Calculated properties

orthorhombic BaAgAuF12 [Pmm2, no. 25] / HSE06+D3 / mean distance from Ag to its 6 nearest neighbours: 1.882 Å
triclinic In4Ag3AuAs8 [P-1, no. 2] / DFT (PBEsol) / mean distance from Ag to its 6 nearest neighbours: 2.741 Å